Pb₆Zr₃Ti₃O₁₇Cl (Cm, #8) by r2SCAN -> calculated width of the largest electronic gap close to EF 2.746 eV, calculated gap between the highest occupied and lowest unoccupied levels 0.000 eV
MnZnF₄ (Cmmm, #65), neutral manganese vacancy (VMn), 24 atoms/cell by revPBE -> calculated width of the largest electronic gap close to EF 1.307 eV, calculated gap between the highest occupied and lowest unoccupied levels 0.473 eV